DFT results

K2UTe3O12 (R-3m) by r²SCAN => maximum local spin magnetic moment μ_spin within a sphere 0.94 μB